Compound  Symmetry  Method  Cell volume per atom [Å³ per atom]
IrSbTe  No. 29  r2SCAN+rVV10  22